Computed values

Within r2SCAN meta-GGA, Ge3Si2O(PO4)6 (space group P-31c) is found to have a highest phonon frequency ω_max of 1299 1/cm, an arithmetic mean of the phonon frequencies of 551 1/cm, a Debye temperature θ_D from the average phonon frequency of 1056 K, a maximum phonon gap of 218 1/cm, a zero-point energy of 102.4 meV/atom and a specific isochoric heat capacity c_v at T = 298 K of 0.632 J g⁻¹ K⁻¹.

CuInMo2O8 (space group C2/c) was studied in r2SCAN meta-GGA, where its Cu RMS displacement per axis at 0 K equals 0.047 angstrom, its In RMS displacement per axis at 0 K equals 0.034 angstrom, its Mo RMS displacement per axis at 0 K equals 0.033 angstrom and its O RMS displacement per axis at 0 K equals 0.056 angstrom.